DFT results

Hf3SSe2Te3, neutral Se on the S site in a sheet, supercell of 36 atoms by HSE12 → calculated widest gap near the Fermi level 0.295 eV, calculated gap between filled and empty levels 0.295 eV
M-fergusonite LuNbO4, O-site Br (4-fold site), 1 out of 16 by HISS → calculated widest gap near the Fermi level 2.931 eV, calculated gap between filled and empty levels 2.634 eV, net spin moment of the cell 1 μB, largest spin moment on one atom 0.498 μB
trigonal NaAgMnTe2 in P3m1, No. 156, Te-site S (next to 1 Ag and 3 Mn), 1 out of 12 by r2SCAN0 (remark: not the ground state) → calculated widest gap near the Fermi level 2.093 eV, calculated gap between filled and empty levels 2.093 eV, net spin moment of the cell 30 μB, largest spin moment on one atom 4.699 μB
RbYIn2I6 in R3, neutral Y interstitial, 30-atom cell by HSE06 → calculated widest gap near the Fermi level 1.157 eV, calculated gap between filled and empty levels 0.799 eV, net spin moment of the cell 1 μB, largest spin moment on one atom 0.300 μB